DFT-PBE run on Cu₂ZnCdMg₂O₆ in Cm, No. 8 finished: magnetic moment = 0.17 μB/atom
DFT-PBEsol run on Al3AsSb2 in P3m1, (11-20) surface, 8.5 Å film finished: surface energy = 0.61 J/m2
DFT-PBE run on orthorhombic platinum silicide in Pnma, No. 62, Ni on the Pt site (NiPt), 1 in 16 finished: density of states within about 0.4 eV of the Fermi level = 0.257 states/eV per atom
DFT-r2SCAN run on Si₂CGe in P3m1, No. 156, (112̄0) slab, 5.1 Å film (remark: doubtful: it includes the strain energy of another functional's geometry) finished: surface energy = 0.71 J/m2
PBEsol+U run on wolframite-type manganese molybdate, W on the Mo site (WMo), 1 in 4 finished: net spin moment of the cell = 0.000 μB, largest spin moment on one atom = 4.398 μB
DFT-PBEsol run on MgTiO3, sheet finished: ionization potential = 5.20 eV
SCAN run on baddeleyite-type TaNO, (001) slab, 7.6 Å film finished: ionization potential = 7.16 eV
SevenNet-l3i5 (machine-learned potential) run on SnSi5C6 in P31m, (10-10) surface, 4.8 Å film finished: surface energy = 2.44 J/m2
DFT (LDA) run on Ga₂Al₂ZnCdO₈ in Imm2, No. 44 (remark: doubtful: it includes the strain energy of another functional's geometry) finished: energy of mixing from CdZnGa4O8 and CdZnAl4O8 in the F-43m structure = 4.823 meV/atom
DFT-PBEsol run on rocksalt lanthanum monoselenide finished: density of states within about 0.2 eV of the Fermi level = 0.585 states/eV per atom, mean Fermi velocity = 7.004 10⁵ m/s
DFT-PBEsol run on VGe₂Sb in R3m, No. 160, (112̄0) slab, 3.6 Å film finished: electron affinity = 4.49 eV
vdW-DF-cx run on ordered Ge₀.₅Si₀.₅O₂ in C222₁, No. 20, (110) slab, 10.0 Å film finished: electron affinity = 4.22 eV
DFT-PBE run on TlPt₂S₃ in P3̄m1, No. 164, Cd on the Tl site (CdTl), 1 in 6 finished: lattice constant a = 7.218 Å, lattice constant c = 5.925 Å, mean distance from the doped site to its 3 nearest neighbours = 2.971 Å, change in volume per atom = -4.810 %
DFT-PBEsol run on SnMn₃, film with its surfaces parallel to the (0001) planes, about 8 Å thick, with Fe for the outermost Mn finished: density of states within about 0.2 eV of the Fermi level = 0.947 states/eV per atom, spin polarisation near the Fermi level = 9.84 %, largest spin moment on one atom = 2.060 μB
PET-OMAD-S (machine-learned potential) run on CuS2 in Pa-3, neutral Cu vacancy, 24-atom cell, S-rich finished: formation energy = 0.51 eV
SevenNet-l3i5 (machine-learned potential) run on Bi₂SrO₆ in P3̄1m, No. 162 finished: shear modulus (Hill average) = 30.97 GPa, Young's modulus (Hill average) = 80.58 GPa, elastic constant C11 = 143.6 GPa, elastic constant C12 = 72.84 GPa, elastic constant C13 = 38.67 GPa, elastic constant C33 = 72.69 GPa